Relaxed structures from a DFT study of Zn on In's site next to Zn on In's site in In2O3 (Ia-3); on the In site with 6 O at a mean 2.18 Å and the In site with 6 O at a mean 2.19 Å

They can include metastable forms, forms that only their symmetry keeps from distorting, and reference structures, such as a clean host or a free molecule. Many lattices were held, and may come from another functional. Learned potentials proposed many of the starting structures, and made any amorphous part.

A supercell with the defect (62 In, 96 O and 2 Zn atoms, charge -1, net moment 1 μB), relaxed in HSE06:
160
Lattice="0 -10.157 -10.157 0 -10.157 10.157 -10.157 0 10.157" pbc="T T T"
In -2.197 -10.154 -7.624
In -0.001 -7.618 -7.277
O -0.976 -11.572 -6.423
O -1.419 -8.811 -6.047
In -2.524 -12.371 -5.075
In -0.003 -10.163 -5.08
O -1.394 -13.931 -4.136
O -3.648 -8.813 -4.107
O -4.104 -11.579 -3.738
O -1.34 -11.14 -3.656
O -0.965 -6.5 -3.733
In -2.196 -15.183 -2.573
In -2.877 -10.16 -2.541
In -2.192 -5.078 -2.537
In -5.086 -12.684 -2.198
O -3.742 -14.25 -1.431
O -0.972 -13.798 -1.351
O -6.425 -11.12 -1.425
O -1.34 -9.188 -1.414
O -4.097 -8.734 -1.343
O -0.972 -3.659 -1.339
O -1.438 -16.582 -1.09
O -3.656 -11.495 -0.97
O -1.418 -6.424 -0.97
In -2.534 -13.039 -0.008
In -7.622 -12.346 -0.007
In -5.081 -10.149 -0.005
In -2.533 -7.962 0.011
In -5.08 -5.082 0.001
In -2.541 -2.89 0.01
O -3.636 -16.584 0.945
O -1.421 -11.499 0.972
O -6.496 -8.808 0.969
O -3.646 -6.419 0.986
O -1.417 -1.353 0.975
O -0.978 -18.885 1.348
O -4.103 -13.816 1.339
O -6.045 -11.579 1.34
O -1.338 -14.284 1.392
O -8.812 -11.119 1.414
O -3.732 -9.188 1.424
O -0.963 -8.719 1.364
O -6.43 -6.051 1.415
O -1.34 -4.124 1.437
O -4.103 -3.665 1.355
In -0.004 -12.703 2.185
In -5.084 -7.616 2.187
In -2.876 -15.239 2.527
In -7.272 -10.159 2.535
In -2.183 -10.148 2.547
In -2.861 -5.083 2.577
In -5.076 -12.698 2.883
In -0.007 -7.57 2.938
In -5.08 -2.535 2.883
O -4.099 -16.655 3.721
O -1.341 -16.202 3.659
O -6.403 -14.269 3.651
O -9.163 -13.78 3.709
O -0.961 -11.571 3.734
O -3.731 -11.126 3.657
O -8.813 -9.187 3.656
O -6.049 -8.737 3.734
O -4.119 -6.499 3.733
O -6.433 -4.107 3.652
O -3.734 -0.97 3.66
O -1.336 -6.021 3.791
O -3.642 -13.892 4.101
O -6.498 -11.505 4.106
O -1.433 -8.807 4.121
O -8.734 -6.424 4.106
O -3.672 -3.731 4.114
Zn -10.113 -15.088 4.97
In -5.082 -20.306 5.077
In -2.536 -17.428 5.076
In -5.071 -15.232 5.075
In -7.626 -13.058 5.074
In -2.531 -12.348 5.075
In -5.084 -10.166 5.082
In -7.62 -7.967 5.076
In -2.562 -7.279 5.086
In -10.155 -5.08 5.078
In -5.091 -5.076 5.074
In -7.624 -2.881 5.074
O -6.482 -16.576 6.046
O -8.729 -11.489 6.039
O -3.674 -8.817 6.049
O -6.5 -6.424 6.049
O -1.417 -13.894 6.05
O -6.04 -13.817 6.42
O -4.102 -11.578 6.426
O -9.192 -8.733 6.423
O -6.054 -3.655 6.419
O -6.413 -19.339 6.5
O -3.723 -16.204 6.492
O -8.816 -14.267 6.464
O -1.344 -11.135 6.495
O -6.432 -9.188 6.498
O -3.733 -6.04 6.492
O -8.813 -4.115 6.497
O -1.005 -6.648 6.58
In -10.135 -12.732 7.24
In -5.077 -17.773 7.271
In -5.082 -7.62 7.272
In -7.309 -15.245 7.601
In -7.971 -10.163 7.617
In -2.869 -10.154 7.626
In -7.272 -5.076 7.619
Zn -10.075 -17.855 7.995
In -5.08 -12.702 7.963
In -10.156 -7.618 7.966
O -8.802 -16.217 8.743
O -3.73 -14.272 8.742
O -6.425 -11.126 8.734
O -8.811 -6.049 8.737
O -6.035 -16.655 8.809
O -9.192 -11.581 8.806
O -1.351 -9.211 8.754
O -4.125 -8.741 8.806
O -6.05 -6.496 8.811
O -9.185 -1.431 8.81
O -8.732 -18.983 9.196
O -6.498 -13.891 9.185
O -3.665 -11.511 9.192
O -8.735 -8.81 9.19
O -6.498 -3.732 9.183
In -7.636 -17.432 10.13
In -10.149 -15.26 10.098
In -0.003 -10.142 10.14
In -2.516 -7.967 10.106
In -7.62 -12.353 10.151
In -10.153 -10.153 10.164
In -5.08 -10.16 10.155
In -7.622 -7.267 10.168
In -10.152 -5.076 10.162
In -5.075 -5.078 10.153
O -8.744 -13.891 11.116
O -6.502 -8.812 11.125
O -8.733 -3.737 11.112
O -9.203 -16.651 11.499
O -6.054 -11.575 11.502
O -9.196 -6.496 11.507
O -8.812 -11.127 11.577
O -3.734 -9.185 11.567
O -6.42 -6.046 11.578
In -5.072 -7.621 12.344
In -10.147 -2.533 12.35
In -7.974 -15.236 12.68
In -7.281 -10.144 12.703
In -7.975 -5.08 12.72
O -8.822 -9.175 13.815
O -9.194 -13.818 13.886
O -6.055 -8.726 13.893
O -6.501 -11.499 14.263
O -8.754 -6.388 14.282
In -10.152 -10.132 15.261
In -7.654 -7.932 15.257
O -8.736 -11.508 16.206
O -9.186 -8.732 16.595
In -10.154 -12.695 17.43
In -7.979 -10.127 17.776
